DFT results

Q: What does PET-OMAD-S (machine-learned potential) give for CaClF (space group P6₃/mmc) (+2% equibiaxial strain in (112̄0))?
A: The energy relative to the unstrained structure is 2.937 meV atom⁻¹ and the mean in-plane stress (negative in compression) is 1.132 GPa.

Q: What does DFT-PBE give for CNTi₂ (space group P4/mmm) (+1% equibiaxial strain in (001))?
A: The electronic density of states at the Fermi level N(EF) is 0.336 states/eV per atom, the mean carrier speed at the Fermi energy is 5.786 10⁵ m/s, the energy relative to the unstrained structure is 3.911 meV atom⁻¹ and the mean in-plane stress (negative in compression) is 5.909 GPa.